DFT results

- α-quartz SiO2(0001) with 9.7 geminal silanols per nm², then modified (added HF: 0.7 per nm²), recoil ejection of F from the surface, kick along the outward normal to the F atom, which has 1 F-Si bond to the surface and lies 2.44 Å below the highest atom, 1.44 nm² cell at 0 K: r2SCAN molecular dynamics (remark: not checked against measurements; from the kinematics of one elastic head-on hit from behind, so not a sputtering threshold) minimum He ion energy to give the threshold recoil 17.4 eV, minimum Ne ion energy to give the threshold recoil 10.0 eV, minimum Ar ion energy to give the threshold recoil 11.5 eV, minimum Kr ion energy to give the threshold recoil 16.6 eV, minimum Xe ion energy to give the threshold recoil 22.7 eV, minimum electron energy to give the threshold recoil 80.4 keV
- the reaction CH3CH(CH3)O* → CH3C(CH3)O* + H* on Al-terminated Al3Ti(110): harmonic transition-state theory on optB88-vdW//rev-vdW-DF2 (remark: the same calculation in rev-vdW-DF2 missed its lab check on barriers) log10 of the forward rate constant in s⁻¹ (200 °C) -2.3, log10 of the forward rate constant in s⁻¹ (300 °C) 0.4, log10 of the forward rate constant in s⁻¹ (400 °C) 2.4, log10 of the backward rate constant in s⁻¹ (300 °C, per site at unit coverages) 7.8
- free-standing (111) slab of polar orthorhombic (Pca21) ZrO2 with 5 cation layers, polar axis c, with 2 × (OH⁻ added on the positive face and H⁺ added on the negative face) per 46 Å² cell: r2SCAN+rVV10 (remark: not checked against measurements) polar displacement in the film's middle as a share of the bulk's (along the bulk's direction) 200 %, polar displacement of the cations relative to the anions in the film's middle (in-plane magnitude) 0.476 Å, polar displacement of the cations relative to the anions in the film's middle (toward the positive face) 0.331 Å
- amorphous Al2O3 with 7.2 OH per 100 Å² of surface, tricarbonyl(trimethylenemethane)ruthenium adsorbed on a full inhibitor layer of ethanol (bound by EtOH + OH* → C2H5O* + H2O; 5.4 per nm²), 1.11 nm² cell, gas at 10 Pa: transition-state theory on HSE06-D3(BJ)//r2SCAN+rVV10 (remark: not checked against measurements; one patch of a glass that a learned potential made; the slab has a lower form; with estimated vibrations) log10 of the equilibrium fractional coverage by the intact molecule, ignoring reactions (250 °C) -9.2
- bare (001) surface of the monoclinic polymorph of HfO2, ordered monolayer of the phosphonic acid C8H19O3P (R-PO(OH)2 → RPO3H* + H*, R = octyl, H* on a surface anion), 3.79 molecules per nm², 1 per cell: BEEF-vdW on rev-vdW-DF2 geometries (remark: not checked against measurements) reaction energy per molecule (from the uncoated surface and the gas, negative if favourable) -3.02 eV
- Mo(HF)(NH)F5* → Mo(NH)F5* + HF* on the Mo/N-terminated β-Mo2N(001) surface: r2SCAN+rVV10//rev-vdW-DF2 (remark: this method puts whole depositions too far uphill; a bond is so stretched that an adsorbate may be little more than its pieces; may include the slab's own magnetism) reaction energy (each species adsorbed separately) -0.14 eV
- free-standing (001) slab of antipolar orthorhombic (Pbca) Hf0.5Zr0.5O2 with 2 cation layers, indexed on a 10.0 × 5.2 × 5.1 Å cell, Hf and Zr in alternate planes, bare: one-shot HSE06 on r2SCAN+rVV10 orbitals and geometries (remark: not checked against measurements) energy of the crystal that it was cut from relative to the bulk monoclinic (P21/c) phase 55.1 meV per cation
- reduced-density amorphous InGaZnO4 (ρ = 5.53 g cm⁻³), O atom (neighbours Ga at 1.84 Å (which has 4 O), In at 2.09 Å (5 O), In at 2.10 Å (4 O)), defect-free, quenched sample 3, 1 eV broadening, energy scale calibrated to ZnO's measured peak: LAK with a full core hole on r2SCAN geometries (remark: not checked against measurements; a learned potential made the glass) peak cross-section of the O K-edge absorption (the only peak) 1.20 Mb
- glassy Ga2O3, Ga atom (bonded to 4 O; to 5 O without the defect; 2.97 Å from the defect) at an O vacancy (charge +2; the missing O was bonded to 3 Ga; nearest metals Ga at 2.0 Å, Ga at 2.1 Å, Ga at 2.7 Å, Ga at 3.0 Å and Ga at 3.0 Å): r²SCAN (remark: such values missed their lab check; a learned potential made the glass) quadrupole coupling C_Q of ⁷¹Ga 18.5 MHz, field-gradient asymmetry η 0.68
- Rh/Rh(111), single adatom at an A-type step with alternating Rh and Zn edge atoms: transition-state theory on RPBE with PBEsol's prefactor (remark: the same calculation in r2SCAN+rVV10 missed its lab check on barriers; the added element's arrangement is assumed) rate per path of descending the step by a hop (25 °C) 0.020 s⁻¹, rate per path of descending the step by a hop (100 °C) 13 s⁻¹, rate per path of descending the step by a hop (250 °C) 23000 s⁻¹, rate per path of descending the step by a hop (400 °C) 1.4e+06 s⁻¹
- deposition of TiSi2(s) from Ti(C6H6)2(g) and 2 SiH2Cl2(g), releasing 2 C6H6(g) and 4 HCl(g): RPBE//rev-vdW-DF2 (remark: this method missed its lab check, putting depositions too far uphill) electronic reaction energy 0.83 eV, reaction free energy with each gas at 1 bar (200 °C) -0.96 eV, reaction free energy with each gas at 1 bar (300 °C) -1.33 eV, reaction free energy with each gas at 1 bar (400 °C) -1.69 eV
- dimerized Si0.5Ge0.5(100)-(2×1) with all dimer atoms singly capped by hydrogen, etch step (*Si)SiF3 + HF(g) + H2O(g) → *SiH + H2O(g) + SiF4(g) (HF breaking the last Si-Si back bond, with H2O as the proton's relay; once the site has reacted with 2 HF), at the Si that starts bonded to F at 1.58, F at 1.59, F at 1.59 and Si at 2.33 Å, whose 2.33 Å bond breaks, 1.22 nm² cell: r2SCAN+rVV10 (remark: its k-points omit Γ, so the gap may be too wide; one random arrangement of the alloy) highest occupied level of the slab (before the step, relative to vacuum) -5.35 eV, lowest unoccupied level of the slab (before the step, relative to vacuum) -3.55 eV
- aqueous cleavage of the Si-As bond of SiH2(OH)-AsH2 (a cluster model of arsenic-doped silicon) by F⁻, 3 further explicit waters, etchant at 1 mol/L, associative path: ωB97M-V/SMD//B3LYP-D4 (remark: this method missed its lab check) electronic energy of the reactant complex relative to the separated reactants -43.2 kJ/mol, electronic energy of the first transition state relative to the separated reactants (Si-F forms) -28.5 kJ/mol, electronic energy of the first intermediate relative to the separated reactants (adduct) -42.2 kJ/mol, electronic energy of the second transition state relative to the separated reactants (Si-As breaks) -35.9 kJ/mol, electronic energy of the second intermediate relative to the separated reactants (with the bond broken and a new group on the center) -42.9 kJ/mol, electronic energy of the third transition state relative to the separated reactants (H transfer) -23.9 kJ/mol
- tetragonal (P42/nmc) ZrO2 with Mg on 3.12% of the cation sites and compensating vacancies on 1.56% of the O sites, clamped to the polar phase's (111) plane at 0% biaxial strain, in its own lowest orientation, one quasi-random Zr31MgO63 cell: r2SCAN+rVV10 (remark: not checked against measurements) mean optical permittivity 5.03
- Ru (elemental ruthenium) (Fm-3m), cadmium replacing ruthenium at the intrinsic stacking fault on the (111) plane, relative to its site in the bulk: r2SCAN (VASP) (remark: not checked against measurements; the reference site may not be converged) site energy (1.1 Å from the fault's middle, in hexagonal stacking) 0.738 eV, site energy (3.2 Å from the fault's middle, in cubic stacking) 0.163 eV, site energy (5.4 Å from the fault's middle, in cubic stacking) -0.099 eV, site energy (9.8 Å from the fault's middle, in cubic stacking) -0.045 eV
- gaseous SiF3Cl, name: chlorotrifluorosilane: ωB97X-D3(BJ) Si-F distance (center to ligand) 1.572 Å, Si-Cl distance 2.000 Å, Cl-Si-F angle 110 degrees, F-Si-F angle 109 degrees
- H2SO4-aided reaction of Si(NHSiH3)2(OH)-NHSiH3 (SiN cluster model) with liquid water to break the Si-N bond, 3 further explicit waters, etchant at 1 mol/L, its parts already together, associative path: ωB97M-V/C-PCM//B3LYP-D4 (remark: this method missed its lab check; the change with temperature is unreliable; ωB97M-V's Si-N barriers are far below those from measured etch rates) log10 of the Eyring rate per bond in s⁻¹ (80 °C, 1 mol/L of preassociated etchant) 6.1, log10 of the Eyring rate per bond in s⁻¹ (160 °C, 1 mol/L of preassociated etchant) 5.2
- Sc,Ta co-doped antipolar orthorhombic Pbca ZrO2 with 12.5% Sc and 12.5% Ta on the cation sites, stress-free, one quasi-random Zr24Sc4Ta4O64 cell: r2SCAN+rVV10 (remark: not checked against measurements) energy relative to the polar Pca21 phase -14.5 meV per formula unit
- Ru at the Σ9 (221)[1-10] symmetric tilt grain boundary in bcc Mo, one solute atom per 0.89 nm²: r²SCAN (remark: not checked against measurements) free-surface segregation energy from a substitutional site in bulk Mo (negative if bound) (solute at its most stable site on either fracture surface) -0.86 eV
- adsorbed Ir monomer on clean W2N(001) in the tetragonal β-Mo2N-type phase: transition-state theory on rev-vdW-DF2 (remark: the same calculation in r2SCAN+rVV10 missed its lab check on barriers; the adatom is metastable, as it's lower once it enters or rearranges the surface; the surface is metastable, as it has a lower form) rate per path of hopping in the easiest direction (25 °C) 2.7e-14 s⁻¹, rate per path of hopping in the easiest direction (100 °C) 3.9e-09 s⁻¹, rate per path of hopping in the easiest direction (250 °C) 0.0030 s⁻¹, rate per path of hopping in the easiest direction (400 °C) 5.5 s⁻¹
- monoclinic tantalum trisulphide, r2SCAN structure, axes b < a < c: r2SCAN + Boltzmann transport with a constant relaxation time (remark: this method missed its lab check on Hall coefficients for a constant mean free path; without dispersion, so weakly bound layers or chains may lie too far apart; a component's sign depends on the scattering that is assumed; so anisotropic that a polycrystal's value can lie far from the mean; numerically unsure, as it hardly conducts in one direction) ordinary weak-field Hall coefficient at 295 K (negative if electron-like) (averaged over directions) -20.9 ×10⁻¹⁰ m³/C
- gas-phase dissociative ionization e⁻ + Hf(NMe2)(OH) → Hf(NMe2) + OH⁺ + 2 e⁻: PBE0-D3(BJ)//ωB97X-D3(BJ) (remark: not checked against measurements) thermochemical threshold energy at 0 K 18.44 eV
- Ni:ZrO2 in the antipolar Pbca phase, 3.12 cation% Ni, with compensating V_O on 1.56% of O sites, stress-free, one quasi-random Zr31NiO63 cell: r2SCAN+rVV10 mean Bader charge of Ni 1.30 e, mean Bader charge of Zr 2.69 e, mean Bader charge of O -1.34 e
- two-atom system of uncharged Mg and Sb in free space, lowest electronic state found, spin-unrestricted: scalar-relativistic r2SCAN net number of unpaired spins (0.6 Å apart) 1, net number of unpaired spins (0.7 Å apart) 1, net number of unpaired spins (0.8 Å apart) 1, net number of unpaired spins (0.9 Å apart) 1, net number of unpaired spins (1 Å apart) 1, net number of unpaired spins (1.1 Å apart) 1
- gas-phase dissociative ionization e⁻ + NiCl2(cod) → NiCl(cod) + Cl⁺ + 2 e⁻, cod: 1,5-cyclooctadiene: r2SCAN-D4//ωB97X-D3(BJ) (remark: not checked against measurements; the double hybrid and the other functionals disagree) thermochemical threshold energy at 0 K 15.69 eV
- amorphous phosphosilicate with a 1:8 phosphorus-to-silicon atom ratio (represented by Si32P4O74), one CO molecule, at one cell's bottleneck, in a ring of 8 Si and 8 O atoms, centred 1.76 Å from the nearest atom of the undisturbed glass, closest contact C to O 2.41 Å: transition-state theory on r2SCAN+rVV10 (remark: not checked against measurements; the glass is a bond-switching model; uncertain by an order of magnitude or more; a real film may be far more permeable) log10 of the permeability in mol/(m s Pa) (that cell's, dilute gas, 25 °C) -33.8, log10 of the permeability in mol/(m s Pa) (that cell's, dilute gas, 200 °C) -26.9, log10 of the permeability in mol/(m s Pa) (that cell's, dilute gas, 400 °C) -23.4, log10 of the permeability in mol/(m s Pa) (that cell's, dilute gas, 900 °C) -19.7
- surface-bound C2H4 on the mixed Al/Rh-terminated (110) plane of RhAl, 1.01 nm² cell: optB88-vdW//rev-vdW-DF2 (remark: not checked against measurements; a forced packing, past saturation) mean adsorption energy per adsorbate (negative if bound) (6.9 per nm²) -0.36 eV, mean adsorption energy per adsorbate (negative if bound) (7.9 per nm²) -0.02 eV
- non-crystalline In-Ga oxide of metal composition In:Ga = 1:2, In atom (neighbours O at 2.07, 2.11, 2.13 and 2.24 Å; nearest metal Ga at 2.81 Å; 2.77 Å from the defect) with the most spin in its sphere at an O vacancy holding one H (charge 0; as H on metal; the missing O was bonded to 3 In and 1 Ga; nearest metals Ga at 1.8 Å, In at 2.2 Å, In at 2.4 Å, In at 2.8 Å and Ga at 3.0 Å): LAK on r2SCAN geometries (remark: not checked against measurements; a learned potential made the glass; the isotropic part lacks core polarization; this form is never the stable one in HSE06) isotropic ¹¹⁵In hyperfine coupling 2413 MHz, principal ¹¹⁵In hyperfine value (smallest in size) 2336 MHz, principal ¹¹⁵In hyperfine value (middle in size) 2341 MHz, principal ¹¹⁵In hyperfine value (largest in size) 2562 MHz
- non-crystalline In-Zn oxide of metal composition In:Zn = 1:1, O atom (of a hydroxyl; neighbours Zn at 2.04 Å (which has 4 O), Zn at 2.05 Å (4 O), In at 2.24 Å (6 O); H at 0.970 Å; 0.97 Å from the defect) at interstitial H (charge +1; as a hydroxyl; nearest metals Zn at 2.5 Å, Zn at 2.5 Å, In at 2.8 Å, In at 2.9 Å and In at 3.1 Å), 1 eV broadening, energy scale calibrated to ZnO's measured peak: r2SCAN with half a core hole (remark: such values missed their lab check; a learned potential made the glass) onset of the O K-edge absorption (where the cross-section reaches 0.25 Mb) 533.95 eV, centroid of the O K-edge absorption (over 528 to 548 eV) 540.06 eV, peak energy of the O K-edge absorption (1st of 2 peaks) 538.2 eV, peak energy of the O K-edge absorption (2nd of 2 peaks) 544.6 eV
- (110)-oriented Ge slab with each top Ge atom singly terminated by H, recoil ejection of GeH from the surface, kick along the outward normal to the group GeH as a whole, which has 3 Ge-Ge bonds to the surface and whose Ge lies 1.26 Å below the highest atom, 1.36 nm² cell at 0 K, one trajectory after a recoil of 8.827 eV: r2SCAN molecular dynamics kinetic energy of the GeH along the normal (at 10.6 fs) 8.08 eV, kinetic energy of the GeH along the normal (at 22.31 fs) 6.49 eV, kinetic energy of the GeH along the normal (at 35.15 fs) 4.81 eV, kinetic energy of the GeH along the normal (at 50.46 fs) 3.33 eV, kinetic energy of the GeH along the normal (at 70.26 fs) 2.16 eV, kinetic energy of the GeH along the normal (at 92.3 fs) 1.46 eV
- orthorhombic iridium monosilicide: r2SCAN+SOC (remark: not checked against measurements; the lattice has imaginary phonons at 295 K in one or more functionals) Fermi surface area summed over both spins 17.6 Å⁻², mean Fermi velocity 4.71 ×10⁵ m/s, density of states at the Fermi level 0.338 states/(eV atom)
- hexagonal lanthanum sesquioxide, Y replacing La, net spin 1 μB at charge +1 and 0 μB at charge 0: DD-r2SCAN (remark: the host itself traps this carrier about as well) transition level above valence band (+1/0) 0.92 eV, transition level below conduction band (+1/0) 5.11 eV